First-principles data

* C₆H₅N₅ (Cc, monoclinic): HSE06 hybrid DFT theoretical bandgap 4.12 eV